Relaxed structures from a DFT study of Nb on Mo's site next to O on S's site in MoS2 (P63/mmc); 2H polytype, at the measured lattice

They can include metastable forms, forms that only their symmetry keeps from distorting, and reference structures, such as a clean host or a free molecule. Many lattices were held, and may come from another functional. Learned potentials proposed many of the starting structures, and made any amorphous part.

A supercell with the defect (23 Mo, 1 Nb, 1 O and 47 S atoms, charge -1), relaxed in r2SCAN:
72
Lattice="0 10.9777 0 9.507 -5.4889 0 -3.169 0 -12.324" pbc="T T T"
S 1.582 0.95 -10.937
S 3.182 -1.847 -10.801
S 6.341 -1.834 -10.78
S -1.579 0.923 -10.785
S 4.744 0.923 -10.785
S -0.011 3.657 -10.792
S 3.176 3.657 -10.792
S 6.331 3.655 -10.78
S -1.595 6.398 -10.771
S 1.582 6.407 -10.776
S 4.759 6.398 -10.771
S -0.018 9.131 -10.801
Nb 1.581 -0.836 -9.258
Mo 0.056 1.809 -9.28
Mo 3.108 1.81 -9.28
Mo 6.348 -3.661 -9.223
Mo 4.754 -0.913 -9.234
Mo 6.323 1.828 -9.223
Mo -1.586 4.563 -9.224
Mo 1.581 4.566 -9.24
Mo 4.749 4.563 -9.224
Mo -0.007 7.31 -9.223
Mo 3.169 7.31 -9.224
Mo -1.591 10.065 -9.234
O 1.582 0.946 -8.19
S 3.17 -1.813 -7.664
S 6.337 -1.832 -7.673
S -1.524 0.918 -7.693
S 4.688 0.918 -7.694
S 0.023 3.614 -7.69
S 3.141 3.614 -7.69
S 6.335 3.657 -7.673
S -1.595 6.396 -7.67
S 1.582 6.393 -7.68
S 4.759 6.396 -7.671
S -0.005 9.165 -7.663
S 6.34 -3.653 -4.642
S 1.586 -0.904 -4.643
S 4.754 -0.907 -4.642
S 7.925 -0.909 -4.642
S 0.005 1.834 -4.643
S 3.166 1.834 -4.643
S 6.338 1.836 -4.643
S 1.585 4.581 -4.643
S 4.754 4.581 -4.643
S 7.926 4.583 -4.643
S 0.003 7.326 -4.642
S 3.17 7.326 -4.642
Mo 7.926 -4.566 -3.088
Mo 3.17 -1.822 -3.088
Mo 6.34 -1.823 -3.089
Mo 1.586 0.921 -3.084
Mo 4.754 0.922 -3.088
Mo 7.926 0.922 -3.09
Mo 0.002 3.665 -3.088
Mo 3.17 3.665 -3.089
Mo 6.341 3.667 -3.09
Mo 1.587 6.41 -3.087
Mo 4.755 6.411 -3.088
Mo 0.003 9.156 -3.088
S 6.339 -3.653 -1.534
S 1.586 -0.909 -1.531
S 4.755 -0.91 -1.535
S 7.924 -0.908 -1.534
S 0 1.837 -1.531
S 3.169 1.838 -1.534
S 6.342 1.837 -1.537
S 1.586 4.58 -1.534
S 4.755 4.58 -1.534
S 7.924 4.581 -1.534
S 0.001 7.325 -1.534
S 3.17 7.325 -1.534

A supercell with the defect (23 Mo, 1 Nb, 1 O and 47 S atoms, charge -1), relaxed in HSE06:
72
Lattice="0 10.9777 0 9.507 -5.4889 0 -3.169 0 -12.324" pbc="T T T"
S 1.582 0.95 -10.921
S 3.181 -1.847 -10.784
S 6.339 -1.836 -10.765
S -1.578 0.922 -10.768
S 4.741 0.922 -10.768
S -0.012 3.653 -10.775
S 3.175 3.653 -10.776
S 6.331 3.653 -10.765
S -1.595 6.396 -10.756
S 1.581 6.405 -10.76
S 4.758 6.396 -10.756
S -0.018 9.13 -10.784
Nb 1.581 -0.835 -9.255
Mo 0.055 1.807 -9.278
Mo 3.107 1.808 -9.278
Mo 6.346 -3.661 -9.224
Mo 4.755 -0.914 -9.234
Mo 6.322 1.828 -9.224
Mo -1.588 4.561 -9.225
Mo 1.581 4.564 -9.24
Mo 4.749 4.561 -9.225
Mo -0.006 7.306 -9.224
Mo 3.168 7.306 -9.224
Mo -1.593 10.064 -9.234
O 1.581 0.944 -8.202
S 3.172 -1.817 -7.679
S 6.336 -1.833 -7.69
S -1.528 0.917 -7.71
S 4.691 0.917 -7.71
S 0.021 3.614 -7.707
S 3.142 3.614 -7.706
S 6.334 3.656 -7.689
S -1.595 6.394 -7.688
S 1.582 6.39 -7.696
S 4.758 6.394 -7.688
S -0.01 9.16 -7.679
S 6.341 -3.651 -4.626
S 1.587 -0.903 -4.627
S 4.754 -0.905 -4.626
S 7.925 -0.907 -4.626
S 0.005 1.836 -4.627
S 3.167 1.836 -4.627
S 6.339 1.838 -4.627
S 1.586 4.582 -4.626
S 4.755 4.583 -4.626
S 7.926 4.585 -4.627
S 0.003 7.327 -4.626
S 3.171 7.327 -4.626
Mo 7.926 -4.565 -3.088
Mo 3.171 -1.821 -3.089
Mo 6.34 -1.821 -3.089
Mo 1.587 0.923 -3.085
Mo 4.755 0.924 -3.087
Mo 7.926 0.923 -3.09
Mo 0.003 3.667 -3.088
Mo 3.171 3.667 -3.089
Mo 6.342 3.668 -3.09
Mo 1.587 6.412 -3.088
Mo 4.756 6.412 -3.088
Mo 0.004 9.157 -3.089
S 6.34 -3.651 -1.55
S 4.755 -0.908 -1.551
S 7.925 -0.906 -1.551
S 3.17 1.839 -1.55
S 6.342 1.839 -1.553
S 1.587 4.582 -1.55
S 4.756 4.582 -1.551
S 7.925 4.583 -1.551
S 0.002 7.327 -1.551
S 3.171 7.327 -1.55
S 1.587 -0.907 -1.548
S 0.001 1.838 -1.548

A supercell with the defect (23 Mo, 1 Nb, 1 O and 47 S atoms, charge -1), relaxed in PBEsol:
72
Lattice="0 10.9777 0 9.507 -5.4889 0 -3.169 0 -12.324" pbc="T T T"
S 1.58 0.946 -10.937
S 3.181 -1.854 -10.8
S 6.338 -1.842 -10.779
S -1.58 0.916 -10.783
S 4.739 0.917 -10.783
S 6.328 3.647 -10.779
S -0.014 3.651 -10.791
S 3.174 3.652 -10.791
S -1.599 6.392 -10.771
S 1.58 6.404 -10.775
S 4.758 6.391 -10.771
S -0.022 9.124 -10.8
Nb 1.578 -0.843 -9.26
Mo 0.055 1.804 -9.281
Mo 3.103 1.804 -9.281
Mo 6.345 -3.668 -9.226
Mo 4.752 -0.922 -9.237
Mo 6.32 1.822 -9.225
Mo -1.59 4.557 -9.226
Mo 1.579 4.562 -9.243
Mo 4.747 4.557 -9.226
Mo -0.012 7.304 -9.227
Mo 3.17 7.304 -9.227
Mo -1.594 10.056 -9.237
O 1.58 0.942 -8.197
S 3.17 -1.824 -7.67
S 6.334 -1.838 -7.679
S -1.529 0.912 -7.7
S 4.688 0.912 -7.7
S 0.018 3.612 -7.697
S 3.141 3.612 -7.697
S 6.333 3.651 -7.679
S -1.598 6.39 -7.676
S 1.58 6.388 -7.686
S 4.757 6.39 -7.676
S -0.011 9.153 -7.67
S 6.343 -3.646 -4.637
S 1.588 -0.899 -4.635
S 4.755 -0.9 -4.637
S 7.927 -0.903 -4.637
S 0.007 1.841 -4.635
S 3.17 1.841 -4.634
S 6.34 1.842 -4.638
S 1.588 4.586 -4.638
S 4.757 4.587 -4.638
S 7.929 4.589 -4.638
S 0.005 7.332 -4.638
S 3.172 7.332 -4.637
Mo 7.928 -4.56 -3.085
Mo 3.173 -1.816 -3.085
Mo 6.342 -1.816 -3.087
Mo 1.589 0.928 -3.081
Mo 4.757 0.928 -3.084
Mo 7.928 0.928 -3.088
Mo 0.005 3.672 -3.085
Mo 3.173 3.672 -3.086
Mo 6.344 3.673 -3.088
Mo 1.589 6.416 -3.086
Mo 4.758 6.417 -3.087
Mo 0.005 9.161 -3.085
S 6.341 -3.646 -1.535
S 1.588 -0.904 -1.531
S 4.758 -0.904 -1.535
S 7.926 -0.901 -1.536
S 0.002 1.843 -1.532
S 3.172 1.844 -1.533
S 6.345 1.844 -1.537
S 1.589 4.587 -1.535
S 4.758 4.586 -1.536
S 7.926 4.587 -1.535
S 0.004 7.33 -1.535
S 3.173 7.33 -1.535

A supercell with the defect (23 Mo, 1 Nb, 1 O and 47 S atoms, charge -1), relaxed in RPBE:
72
Lattice="0 10.9777 0 9.507 -5.4889 0 -3.169 0 -12.324" pbc="T T T"
S 1.582 0.945 -10.94
S 3.181 -1.851 -10.813
S 6.34 -1.839 -10.793
S -1.578 0.917 -10.796
S 4.742 0.918 -10.796
S 6.33 3.65 -10.793
S -0.011 3.652 -10.803
S 3.175 3.653 -10.803
S -1.596 6.394 -10.785
S 1.581 6.404 -10.789
S 4.759 6.393 -10.785
S -0.019 9.127 -10.813
Nb 1.58 -0.846 -9.255
Mo 0.053 1.806 -9.274
Mo 3.109 1.806 -9.275
Mo 6.347 -3.666 -9.223
Mo 4.754 -0.92 -9.234
Mo 6.322 1.823 -9.223
Mo -1.587 4.559 -9.224
Mo 1.581 4.564 -9.239
Mo 4.749 4.559 -9.224
Mo -0.009 7.306 -9.224
Mo 3.17 7.306 -9.224
Mo -1.592 10.058 -9.234
O 1.582 0.941 -8.161
S 3.171 -1.821 -7.65
S 6.336 -1.837 -7.661
S -1.529 0.913 -7.679
S 4.691 0.913 -7.68
S 0.02 3.614 -7.676
S 3.143 3.614 -7.676
S 6.334 3.652 -7.66
S -1.596 6.392 -7.658
S 1.582 6.391 -7.668
S 4.759 6.392 -7.658
S -0.008 9.157 -7.65
S 6.341 -3.648 -4.656
S 1.586 -0.899 -4.659
S 4.754 -0.902 -4.656
S 7.925 -0.904 -4.656
S 0.006 1.839 -4.659
S 3.166 1.838 -4.659
S 6.339 1.841 -4.657
S 1.586 4.585 -4.657
S 4.755 4.586 -4.656
S 7.927 4.588 -4.657
S 0.004 7.33 -4.656
S 3.171 7.33 -4.656
Mo 7.927 -4.561 -3.089
Mo 3.17 -1.817 -3.09
Mo 6.341 -1.818 -3.09
Mo 1.587 0.926 -3.087
Mo 4.755 0.927 -3.089
Mo 7.926 0.926 -3.091
Mo 0.003 3.669 -3.09
Mo 3.171 3.67 -3.091
Mo 6.342 3.671 -3.091
Mo 1.588 6.415 -3.088
Mo 4.756 6.415 -3.089
Mo 0.004 9.161 -3.09
S 6.34 -3.648 -1.522
S 1.587 -0.904 -1.521
S 4.755 -0.905 -1.523
S 7.925 -0.904 -1.523
S 0.002 1.841 -1.521
S 3.169 1.842 -1.523
S 6.342 1.842 -1.525
S 1.587 4.584 -1.522
S 4.756 4.584 -1.523
S 7.925 4.586 -1.523
S 0.002 7.33 -1.522
S 3.171 7.33 -1.522
